Simulation summary

Formula  Symmetry  Case  Method  E(ε) − E(0) [meV/atom]  Direction-averaged in-plane stress σip (positive for tension) [GPa]
BeZn₄S₅  #119  +2.4% equibiaxial strain in (001), other strain components zero  DFT (r2SCAN)  11.31  3.882